DFT results

Within r2SCAN, Co₂GdB₂ (I4/mmm) is found to have an EFG V_zz (Gd) of -20.5 ×10²¹ V/m², an EFG asymmetry (Gd) of 0.00, a magnitude of e²qQ/h at the Gd site of 630 MHz, a highest Gd NQR frequency of 315 MHz, an EFG V_zz (Co) of 1.57 ×10²¹ V/m² and an EFG asymmetry (Co) of 0.00.

Rh₄FeCuSe₈ (F4̄3m) was studied in r2SCAN (remark: With all its spins parallel, the crystal lies 88 meV per spin above this order in r2SCAN, which is far more than in the model. So its spins don't follow the model, and none of these values can be relied on), where its site-averaged Fe spin moment (incl. induced contributions) equals 4.64 μ_B.